| formula | system | theory | remark | Cl–Mo bond length [Å] | height above the topmost non-hydrogen atom of the adsorbate-free surface [Å] |
|---|---|---|---|---|---|
| Ir(111)-(2×2)-O (θ = 1/4, fcc sites) | Cl atom (in Cl4Mo; bonded to Mo) of reacted MoCl5 (split into Cl4Mo (on Ir and O) and Cl (on Ir)), coverage 0.98 per nm² | r2SCAN+rVV10 | other products may be lower | 2.31 | 3.3 |
| fully H-terminated diamond(111), one H per top-layer C | Cl atom (in ClMoO2; bonded to Mo) of the adsorbed product of the step C-H* + MoO2Cl2 → C-MoO2Cl* + HCl, coverage 1.14 per nm² | r2SCAN+rVV10 | the product may have lower forms | 2.29 | 3.4 |